First-principles data

Compound; Space group; Case; Functional; Remark; Surface energy γ [J/m^2]
Hf2 Mo1 Pt1 Si2 (110) surface; Pmn2₁; t_film = 9.7 Å; PBEsol; -; 2.45
CeCuOS; P4/nmm; (100) surface, 3.8 Å film; vdW-DF2; doubtful: it includes the strain energy of another functional's geometry; 0.69
Co1 Si2 W1 Zr1 (100) surface; I-4m2; t_film = 3.7 Å; BEEF-vdW; doubtful: it includes the strain energy of another functional's geometry; 2.09
Ir1 La2 (10-10) surface; P-3m1; t_film = 3.6 Å; r2SCAN+SOC; -; 0.96
O3 Sr1 Ti1 (100) surface; P2₁/m; t_film = 16.1 Å; SevenNet-l3i5 (machine-learned potential); -; 0.88
Ni5 Pd1 (10-10) surface; P-3m1; t_film = 4.4 Å; LDA; doubtful: it includes the strain energy of another functional's geometry; 2.58
Fe2Ni7; P-31m; (0001) surface, 12.0 Å film; PET-OMat-S (machine-learned potential); -; 1.86
F2 H1 Tl1 (100) surface; I4/mcm; t_film = 8.8 Å; PET-MAD-S 1.6 (machine-learned potential); -; 0.19